{"compound": "neutral hydrolysis of the Si-O bond in the silicon oxynitride cluster model Si(OH)3-OSi(NH2)3 in water", "system": "3 further explicit waters, in pure water, associative path", "method": "ωB97M-V/SMD//B3LYP-D4", "remark": "this method missed its lab check", "Gibbs energy of the reactant complex relative to the separated reactants (25 °C) [kJ/mol]": 1.8, "Gibbs energy of the first intermediate relative to the separated reactants (adduct, 25 °C) [kJ/mol]": 56.7, "Gibbs energy of the second transition state relative to the separated reactants (2 H transfers, 25 °C) [kJ/mol]": 77.2, "Gibbs energy of the second intermediate relative to the separated reactants (adduct, 25 °C) [kJ/mol]": 33.4, "Gibbs energy of the third transition state relative to the separated reactants (Si-O breaks, 25 °C) [kJ/mol]": 53.0, "Gibbs energy of the product complex relative to the separated reactants (25 °C) [kJ/mol]": 15.9}
{"compound": "cubic BAs", "space_group": "F-43m", "system": "interstitial Fe, charge +1, 3 unpaired electrons", "method": "GGA-PBEsol", "remark": "its small supercell probably lowers the symmetry; rough, as its electronic state depends on the k-points", "distance from Fe to As (the 6th nearest As) [Å]": 2.51}
{"compound": "ruthenium", "space_group": "P63/mmc, No. 194", "system": "Mo_Ru-O_i pair, 96-site supercell, 2.78 Å apart, sharing 3 host neighbours, O beside 4 Ru", "method": "r²SCAN", "shortest O-Ru distance [Å]": 1.88}
{"compound": "gas-phase reaction Ta(CH3)Cl4 + HCl → TaCl5 + CH4", "method": "transition-state theory with Eckart tunneling on ωB97M-V//ωB97X-D3(BJ)", "remark": "this method missed its lab check on rates", "log10 of the reaction probability per collision (100 °C, high-pressure limit)": -9.4, "log10 of the reaction probability per collision (200 °C, high-pressure limit)": -8.3, "log10 of the reaction probability per collision (300 °C, high-pressure limit)": -7.6, "log10 of the reaction probability per collision (400 °C, high-pressure limit)": -7.1}
{"compound": "BAs:C (F-43m, N_C = 5.7×10²⁰ cm⁻³, 1.56% of As sites)", "system": "periodic array of neutral dopants, at the undoped r2SCAN lattice, no spin-orbit coupling", "method": "TASK on r2SCAN geometries", "remark": "not checked against measurements", "dopant scattering potential for holes (rms matrix element times cell volume, between states 0.57 Å⁻¹ apart and 0.35 eV from the band edge) [eV Å³]": 15}
{"compound": "amorphous In-Ga oxide (In:Ga = 3:1)", "system": "In atom (bonded to 5 O and 1 H; to 6 O without the defect; 2.36 Å from the defect) at an O vacancy holding one H (charge +1; as H on metal; the missing O was bonded to 3 In and 1 Ga; nearest metals In at 2.0 Å, In at 2.4 Å, Ga at 2.5 Å, In at 2.6 Å and In at 2.8 Å)", "method": "r²SCAN", "remark": "such values missed their lab check, which had only other elements; a learned potential made the glass; includes a lasting rearrangement of the glass", "quadrupole coupling C_Q of ¹¹⁵In [MHz]": 247, "field-gradient asymmetry η": 0.35}
{"compound": "interstitial Cl in amorphous In-Ga-Zn oxide (In:Ga:Zn = 4:2:3)", "method": "DD-PBE0", "remark": "a learned potential made the glass; not checked against measurements; a lower hop is often missed; one hop doesn't show how mobile it is", "standard deviation over sites of the lowest single-hop barrier (charge -1, Cl moves to another place) [eV]": 0.31}
{"compound": "α-alumina", "system": "ruthenium at an interstitial site (Ru_i), charge +3, spin 1/2, about C1 symmetry, nucleus: O with 3 Al at 1.86 to 2.11 Å and 1 Ru at 1.93 Å, 1.93 Å from the atom with the most spin", "method": "r2SCAN on HSE06 geometries", "quadrupole coupling eQVzz/h of ¹⁷O [MHz]": -3.30, "net spin on the atom (in its Voronoi cell) [electrons]": 0.068}